First-principles data

| Formula | Space group | System | Theory | Remark | Result |
|---|---|---|---|---|---|
| monoclinic Nb$_{6}$C$_{5}$ | - | - | DFT-PBEsol | - | density of states within about 0.4 eV of the Fermi level 0.336 states/eV per atom |
| MoW$_{2}$S$_{9}$ | #65 | at 3 GPa | DFT-PBE | - | density of states within about 0.4 eV of the Fermi level 0.635 states/eV per atom |
| MnBi | P63/mmc | no spin | DFT-PBE | - | density of states within about 0.4 eV of the Fermi level 1.250 states/eV per atom; energy relative to the ferromagnetic start 683.1 meV per Mn atom |
| Ta$_{2}$NbWAl$_{12}$ | #47 | at 10 GPa | DFT-PBEsol | - | density of states within about 0.4 eV of the Fermi level 0.219 states/eV per atom |
| RuCoPtSi$_{6}$ | #63 | - | DFT-PBE | - | density of states within about 0.4 eV of the Fermi level 0.372 states/eV per atom; energy relative to the I4mm order -3.284 meV/atom |
| NbVN$_{2}$ | #174 | -3% biaxial strain in the (0001) plane | DFT (r2SCAN) | - | density of states within about 0.4 eV of the Fermi level 0.114 states/eV per atom; energy relative to the unstrained cell 46.06 meV/atom; mean in-plane stress, positive in tension -26.43 GPa |
| rhombohedral Bi | R-3m | - | DFT (r2SCAN) | doubtful | density of states within about 0.4 eV of the Fermi level 0.119 states/eV per atom |
| Ge$_{7}$C | #156 | +4.5% shear strain between [0001] and [1-100] | DFT-PBEsol | doubtful | density of states within about 0.4 eV of the Fermi level 0.128 states/eV per atom |
| ZrSn$_{2}$PtTe$_{8}$ | #12 | - | DFT-PBEsol | - | density of states within about 0.4 eV of the Fermi level 0.492 states/eV per atom |
| Ti$_{3}$Ta$_{2}$Al$_{11}$ | #99 | - | DFT (r2SCAN) | - | density of states within about 0.4 eV of the Fermi level 0.366 states/eV per atom |
| WTiO$_{4}$ | #30 | - | DFT (r2SCAN) | - | density of states within about 0.4 eV of the Fermi level 0.636 states/eV per atom |
| Li13Ge5 | P-3m1 | on the lattice of Li13Sn5 | DFT-PBE | - | density of states within about 0.4 eV of the Fermi level 0.186 states/eV per atom |
| CrTiCN | #8 | +1.2% shear strain between [001] and [010] | DFT-PBE | - | density of states within about 0.4 eV of the Fermi level 0.315 states/eV per atom; largest spin moment on one atom 1.889 μB |
| WMoTa$_{2}$S$_{8}$ | #156 | -1.5% biaxial strain in the (0001) plane | DFT (LDA) | - | density of states within about 0.4 eV of the Fermi level 0.319 states/eV per atom |
| NbZr3O8 | Pmm2 | - | DFT-PBE | doubtful | density of states within about 0.4 eV of the Fermi level 0.303 states/eV per atom |
| TaNbC2 | P-6 | at 4 GPa | DFT-PBE | - | density of states within about 0.4 eV of the Fermi level 0.571 states/eV per atom |